Computed values

Formula	Symmetry	Case	Method	E_vac − E_VBM [eV]
CrBO3(10-14) slab	R-3c	-	r²SCAN+U	6.68
Bi4As2Se3(0001) slab	P-3m1	-	r²SCAN+D4	5.84
GeO2(110) slab	Fd-3m	-	DFT-r2SCAN	7.81
LuMoO4F	P21/c	(10-2) surface	DFT-r2SCAN	8.08
LiO3(110) slab	Imm2	-	DFT-r2SCAN	6.34
MgB8H6(001) slab	C2/m	-	DFT-r2SCAN	4.11
MgBe12C5N2(01-18) slab	R-3m	-	DFT-r2SCAN	3.34
LiCa2BiO(101) slab	P4/mmm	-	r²SCAN+rVV10	3.00
MnGa2Cl8(010) slab	Pc	-	r²SCAN+U+rVV10	7.82
HgZnS2	Pna21	(110) surface	r²SCAN+rVV10	5.92
GaVO4	I-4	(100) surface	DFT-r2SCAN	8.60
MgHgTe2(110) slab	I-42d	-	r²SCAN+rVV10	5.61
MgZnSe2(110) slab	I-42d	-	DFT-r2SCAN	6.25
MoSiO5(001) slab	P4/n	-	DFT-r2SCAN	8.44
CaZnMnN2	P3m1	(11-20) surface	DFT-r2SCAN	4.18
α-MnO2(110) slab	-	-	r²SCAN+U	7.64
Ge2TcO6(010) slab	Pnnm	-	DFT-r2SCAN	7.36
NO2	Pnma	(001) surface	r²SCAN+rVV10	6.80
NaSrNbVO6(10-1) slab	P21	-	DFT-r2SCAN	3.26
TaMoO4(100) slab	I41md	-	r²SCAN+U	5.85
CsTl3Cd6Te8(02-21) slab	P-3m1	-	r²SCAN+rVV10	4.62
Li5BO4(001) slab	Pbca	-	DFT-r2SCAN	4.70
MgAl2O4(110) slab	I-42m	-	DFT-r2SCAN	6.61
K2Mo2O7(100) slab	C2/c	-	DFT-r2SCAN	7.61
Ag2Cu(SO4)F2	Cm	(010) surface	DFT-r2SCAN	6.26
Cs3AgO(10-10) slab	P63/mmc	-	DFT-r2SCAN	3.21
Be4BC2N(01-12) slab	R-3m	-	DFT-r2SCAN	4.46
V2O5(001) slab	Pnma	-	DFT-r2SCAN	9.12
InSn2Sb(001) slab	Pmmn	-	r²SCAN+rVV10	4.25
VSCl	P21/m	(001) surface	r²SCAN+rVV10	6.08
Li2PtO2	Immm	(101) surface	DFT-r2SCAN	3.65
BiTaCl8(101) slab	Pnma	-	r²SCAN+rVV10	8.17